DFT results

1. (101)-oriented alpha-cristobalite SiO2 with 4.9 Q3 Si-OH surface sites per nm², band of the Si-O stretch of O bonded to Hf and Si (mixed with the Hf-O stretch of O bonded to Hf and Si; one mode per cell) at the reacting site before the step Hf-O-H* + AlMe3 → Hf-O-AlMe2* + CH4 (earlier: HfCl4 binds at O-H and loses Cl as HCl, then H2O replaces the grafted group's Cl with OH, releasing HCl (three times)), A_cell = 1.6 nm²: r2SCAN+rVV10 (remark: such values missed their lab check in r2SCAN+rVV10) harmonic wavenumber 1052 cm-1, harmonic wavenumber with D in place of H 1047 cm-1